Calculations on AlB4Sb3As2 (R3m) with r²SCAN yield an average volume per atom of 18 Å³/atom.

Calculations on orthorhombic SnGaAgSe4 (Imma) with PET-OMat-S (machine-learned potential) yield an average volume per atom of 25 Å³/atom.

With r²SCAN+D3(BJ), we obtain for SnMo3S7Te (P3m1) an average volume per atom of 20 Å³/atom.

With GGA-PBEsol, we obtain for PdIn6 (P4/mmm) an average volume per atom of 24 Å³/atom.

Calculations on LaYCu4Si4 (Cmmm) with GGA-PBEsol yield an average volume per atom of 16 Å³/atom.

Calculations on Na2BrI (Imma) with SevenNet-l3i5 (machine-learned potential) yield an average volume per atom of 31 Å³/atom.

Calculations on tetragonal AlMgY2 (P4/mmm) with GGA-PBEsol yield an average volume per atom of 25 Å³/atom.

Calculations on trigonal Cu2CaTe2 (P-3m1) with HSE yield an average volume per atom of 24 Å³/atom.

With TM, we obtain for orthorhombic Mg3S2Se (Imm2) an average volume per atom of 23 Å³/atom.

Calculations on orthorhombic HgMgTe2 (Amm2) with LDA yield an average volume per atom of 33 Å³/atom.

With PET-OMat-S (machine-learned potential), we obtain for CrMnAs (P4/nmm) an average volume per atom of 14 Å³/atom.

With PET-OMat-S (machine-learned potential), we obtain for trigonal AgCo3Ir2 (P3m1) an average volume per atom of 13 Å³/atom.

With MACE-MPA-0 (machine-learned potential), we obtain for KRb5Ag2Br4 (C2/m) an average volume per atom of 44 Å³/atom.

Calculations on trigonal Co2MgCaSi2 (P-3m1) (at 9 GPa) with r²SCAN yield an average volume per atom of 15 Å³/atom.

Calculations on monoclinic NiRhSi3Ge (P2_1/m) with GGA-PBEsol yield an average volume per atom of 15 Å³/atom.

With LDA, we obtain for trigonal Al2Ir3Mn (P-3m1) (spins parallel) an average volume per atom of 13 Å³/atom.